{"compound": "RbGdO2 (rubidium gadolinium oxide)", "space_group": "R-3m", "system": "(11-20) slab, 7.0 Å thick", "method": "HISS", "ionisation energy [eV]": 4.46}
{"compound": "AgF (silver fluoride)", "space_group": "P63/mmc", "system": "(10-10) slab, 5.3 Å thick", "method": "HSE12", "remark": "doubtful: the cell's symmetry or starting geometry may have kept it from a lower structure", "ionisation energy [eV]": 7.07}
{"compound": "Ag2RuBr6 (silver ruthenium bromide)", "space_group": "R-3", "system": "ultrathin sheet, 1L", "method": "HISS", "ionisation energy [eV]": 7.54}
{"compound": "WMoVSe6 (tungsten molybdenum vanadium selenide)", "system": "neutral Se vacancy defect (next to 1 V and 2 W) in a sheet, 27-atom supercell", "method": "PBEsol", "remark": "doubtful", "ionisation energy [eV]": 5.23}